Crystal, Symmetry, Theory, Result
Fe2RhGa, F-43m, DFT-r2SCAN, "electrons per atom (filled shells, Fe 3d) 6.7; band centre from the Fermi level (filled shells, Fe 3d) -2.62 eV; electrons per atom (filled shells, Rh 4d) 8.4; band centre from the Fermi level (filled shells, Rh 4d) -3.14 eV; electrons per atom (filled shells, Ga 4s) 1.2; band centre from the Fermi level (filled shells, Ga 4s) -7.67 eV"
KSb₄F₁₃, I-4, DFT-HSE06, calculated least direct gap 6.34 eV; calculated band gap with spin-orbit coupling 6.07 eV; calculated least direct gap with spin-orbit coupling 6.28 eV
Au₇SrBa₁₂, R-3, DFT-r2SCAN, mean Bader charge (Ba) 0.84 e; mean Bader charge (Sr) 1.40 e; mean Bader charge (Au) -1.63 e
SnHgAg₂Te₃S, Cm, r2SCAN+rVV10, elastic constant (C11) 58.6 GPa; elastic constant (C12) 24.8 GPa; elastic constant (C13) 35.0 GPa; elastic constant (C22) 64.1 GPa; elastic constant (C23) 34.9 GPa; elastic constant (C33) 48.4 GPa
Y6Ru5Rh, Immm, DFT-r2SCAN, width of hyperbolic range 0.00 eV; mean interband ε2 from 800 to 2500 nm 13
NbRbOCl₄, C2, r2SCAN+rVV10, distance to the next valence band 0.00 eV
Cu₂Pt₂Ti, C2/m, DFT-r2SCAN, elastic constant (C44) 110 GPa; elastic constant (C55) 65.7 GPa; elastic constant (C66) 100 GPa; elastic constant (C15) 20.1 GPa; elastic constant (C25) 6.3 GPa; elastic constant (C35) -33.3 GPa
spinel CrLiGeO₄, Imma, r2SCAN+U shifted to the HSE06 gap, onset of direct absorption at 1 per μm 5.27 eV; calculated onset above band gap 0.78 eV; onset of direct absorption at 10 per μm 6.16 eV; direct absorption at 589 nm 0.00 per μm; efficiency of an ideal solar cell 0.5 μm thick by direct absorption 0.0 %
CoSr₂TeO₆, P-1, r2SCAN+U, quadrupole coupling size (Co) 89.3 MHz; highest NQR line (Co) 19.1 MHz; field gradient Vzz (Te) 0.34 ×10²¹ V/m²; field gradient's asymmetry (Te) 0.67
IrPd2Bi4, C2/m, DFT-r2SCAN, permittivity at 633 nm (ε1) -9.4; permittivity at 633 nm (ε2) 23
ZrPu₂K₂Se₆, C2/m, r2SCAN+rVV10, energy above hull 16 meV/atom; cohesive energy 4.61 eV/atom; density 5.55 g/cm³; formation energy with spin-orbit coupling -1.734 eV/atom
CoK₂Si₄O₁₀, P-1, r2SCAN+U, energy above hull 0.0 meV/atom; density 2.80 g/cm³